| Compound | Symmetry | System | Method | Remark | eQV_zz/h at the ¹⁷O nucleus [MHz] | Atomic spin population (Voronoi partitioning) [electrons] |
|---|---|---|---|---|---|---|
| monoclinic zirconium(IV) oxide | P21/c, #14 | Sc dopant on a Zr site (Sc_Zr), charge +1, spin 1, about C1 symmetry, nucleus: O with 2 Zr at 2.04 to 2.08 Å and 1 Sc at 2.17 Å, 2.57 Å from the atom with the most spin | r2SCAN on HSE06 geometries | a lower, rearranged state exists | -2.20 | 0.119 |
| α-Al2O3 | R-3c | Y on Al's site next to Zr on Al's site, charge 0, spin 1/2, about C3 symmetry, nucleus: O with 3 Al at 1.81 to 1.96 Å and 1 Y at 2.08 Å, 4.07 Å from the atom with the most spin, mean of 3 alike | r2SCAN on HSE06 geometries | - | 3.31 | 0.005 |
| monoclinic hafnium(IV) oxide | P21/c, #14 | Sr dopant on a Hf site paired with a Ti dopant on a Hf site (Sr_Hf–Ti_Hf), charge -1, spin 1/2, about C1 symmetry, nucleus: O with 1 Ti at 1.86 Å, 1 Hf at 2.12 Å, 1 O at 2.12 Å and 1 Sr at 2.50 Å, 2.12 Å from the atom with the most spin | r2SCAN on HSE06 geometries | this charge is never the stable one | -5.15 | 0.368 |
| HfZrO4 (hafnium zirconate) | Pc, #7 | Al dopant on a Hf site paired with a C dopant on an O site (Al_Hf–C_O), polar orthorhombic phase, Hf and Zr in alternate (001) planes, charge 0, spin 1/2, on the O site with 2 Hf and 1 Zr at a mean 2.11 Å, about C1 symmetry, nucleus: O with 2 Zr at 2.03 to 2.15 Å and 1 Hf at 2.07 Å, 2.74 Å from the atom with the most spin | r2SCAN on HSE06 geometries | - | 1.29 | 0.031 |